## gaseous [LiBr]2, name: lithium bromide dimer
binary-encounter-Bethe (BEB) theory on G0W0 levels//ωB97X-D3(BJ) results
remark: not checked against measurements
total electron impact ionisation cross-section at 12 eV: 1.33 Å²
total electron impact ionisation cross-section at 15 eV: 4.05 Å²
total electron impact ionisation cross-section at 20 eV: 7.34 Å²
total electron impact ionisation cross-section at 30 eV: 10.9 Å²
total electron impact ionisation cross-section at 50 eV: 12.7 Å²
total electron impact ionisation cross-section at 70 eV: 12.4 Å²

## gaseous GeMe3F, name: fluorotrimethylgermane
binary-encounter-Bethe (BEB) theory on G0W0 levels//ωB97X-D3(BJ) results
remark: not checked against measurements
total electron impact ionisation cross-section at 12 eV: 0.205 Å²
total electron impact ionisation cross-section at 15 eV: 1.10 Å²
total electron impact ionisation cross-section at 20 eV: 4.24 Å²
total electron impact ionisation cross-section at 30 eV: 8.85 Å²
total electron impact ionisation cross-section at 50 eV: 12.7 Å²
total electron impact ionisation cross-section at 70 eV: 13.6 Å²

## gaseous Se(CF3)2, name: bis(trifluoromethyl)selenium
binary-encounter-Bethe (BEB) theory on G0W0 levels//ωB97X-D3(BJ) results
remark: not checked against measurements
total electron impact ionisation cross-section at 12 eV: 0.203 Å²
total electron impact ionisation cross-section at 15 eV: 0.782 Å²
total electron impact ionisation cross-section at 20 eV: 2.46 Å²
total electron impact ionisation cross-section at 30 eV: 6.42 Å²
total electron impact ionisation cross-section at 50 eV: 10.8 Å²
total electron impact ionisation cross-section at 70 eV: 12.5 Å²

## gaseous ZrCl4(PH3), name: tetrachloro(phosphine)zirconium
binary-encounter-Bethe (BEB) theory on G0W0 levels//ωB97X-D3(BJ) results
remark: not checked against measurements
total electron impact ionisation cross-section at 12 eV: 0.316 Å²
total electron impact ionisation cross-section at 15 eV: 3.41 Å²
total electron impact ionisation cross-section at 20 eV: 9.28 Å²
total electron impact ionisation cross-section at 30 eV: 16.7 Å²
total electron impact ionisation cross-section at 50 eV: 22.1 Å²
total electron impact ionisation cross-section at 70 eV: 22.8 Å²

## gaseous WO2Br2, name: dibromodioxotungsten
binary-encounter-Bethe (BEB) theory on G0W0 levels//ωB97X-D3(BJ) results
remark: not checked against measurements
total electron impact ionisation cross-section at 12 eV: 0.115 Å²
total electron impact ionisation cross-section at 15 eV: 1.79 Å²
total electron impact ionisation cross-section at 20 eV: 5.38 Å²
total electron impact ionisation cross-section at 30 eV: 10.0 Å²
total electron impact ionisation cross-section at 50 eV: 13.9 Å²
total electron impact ionisation cross-section at 70 eV: 14.7 Å²

## gaseous Zr(CF3)Cl3, name: trichloro(trifluoromethyl)zirconium
binary-encounter-Bethe (BEB) theory on G0W0 levels//ωB97X-D3(BJ) results
remark: not checked against measurements
total electron impact ionisation cross-section at 12 eV: 0.0335 Å²
total electron impact ionisation cross-section at 15 eV: 1.49 Å²
total electron impact ionisation cross-section at 20 eV: 5.47 Å²
total electron impact ionisation cross-section at 30 eV: 11.4 Å²
total electron impact ionisation cross-section at 50 eV: 16.7 Å²
total electron impact ionisation cross-section at 70 eV: 18.2 Å²

## gaseous GeCl3(NH2), name: aminotrichlorogermane
binary-encounter-Bethe (BEB) theory on G0W0 levels//ωB97X-D3(BJ) results
remark: not checked against measurements
total electron impact ionisation cross-section at 12 eV: 0.0926 Å²
total electron impact ionisation cross-section at 15 eV: 1.90 Å²
total electron impact ionisation cross-section at 20 eV: 5.68 Å²
total electron impact ionisation cross-section at 30 eV: 10.8 Å²
total electron impact ionisation cross-section at 50 eV: 14.9 Å²
total electron impact ionisation cross-section at 70 eV: 15.6 Å²

## gaseous VOBr2, name: dibromooxovanadium
binary-encounter-Bethe (BEB) theory on Hartree-Fock orbitals with an ωB97M-V threshold results
remark: not checked against measurements; its ionization threshold is unsure
total electron impact ionisation cross-section at 12 eV: 0.158 Å²